DFT results

With DFT-r2SCAN, we obtain for orthorhombic WMnIr₂ (Pmm2, #25) a largest local moment of 3.45 Bohr magnetons, a magnetisation μ_0M of 0.00 T, a magnitude of the spin polarisation P at the Fermi energy of 0.00 % and an E(lowest non-FM order) − E(FM) of -242 meV per magnetic atom.
With r2SCAN+U, we obtain for monoclinic NiTiMoO₆ (P2₁/c, #14) (remark: the magnetic order is undecided) a largest local moment of 1.68 Bohr magnetons, a magnetisation μ_0M of 0.24 T and an E(lowest non-FM order) − E(FM) of -1 meV per magnetic atom.
With r2SCAN+U, we obtain for orthorhombic Fe₂MoO₆ (Pbcn, #60) a largest local moment of 3.79 Bohr magnetons, a magnetisation μ_0M of 0.00 T and an E(lowest non-FM order) − E(FM) of -221 meV per magnetic atom.
With r2SCAN+rVV10, we obtain for triclinic NiSi₂Se₅F (P1, #1) a largest local moment of 0.61 Bohr magnetons, a magnetisation μ_0M of 0.00 T and a magnitude of the spin polarisation P at the Fermi energy of 35 %.
With DFT-r2SCAN, we obtain for cubic AgInCr₄Se₈ (F-43m, #216) a largest local moment of 2.94 Bohr magnetons, a magnetisation μ_0M of 0.45 T and an E(lowest non-FM order) − E(FM) of 7 meV per magnetic atom.
Calculations on monoclinic Fe₃RhO₆ (Cm, #8) with r2SCAN+U yield a largest local moment of 3.92 Bohr magnetons, a magnetisation μ_0M of 0.00 T and an E(lowest non-FM order) − E(FM) of -198 meV per magnetic atom.
With DFT-r2SCAN, we obtain for tetragonal ScRuMoO₆ (P-42₁m, #113) a largest local moment of 0.38 Bohr magnetons, a magnetisation μ_0M of 0.00 T, a magnitude of the spin polarisation P at the Fermi energy of 0.00 % and an E(lowest non-FM order) − E(FM) of -20 meV per magnetic atom.
Calculations on hexagonal CoRu₄Rh₃ (P-6m2, #187) with DFT-r2SCAN yield a largest local moment of 1.94 Bohr magnetons, a magnetisation μ_0M of 0.00 T, a magnitude of the spin polarisation P at the Fermi energy of 0.00 % and an E(lowest non-FM order) − E(FM) of -17 meV per magnetic atom.